Simulation summary

r²SCAN run on AgAuZr2(110) slab in P4/mmm, No. 123, d_slab = 4.3 Å finished: surface energy per unit area = 1.48 J/m²
r2SCAN+SOC run on Rh(0001) slab in R-3m, No. 166, d_slab = 4.4 Å finished: surface energy per unit area = 2.16 J/m²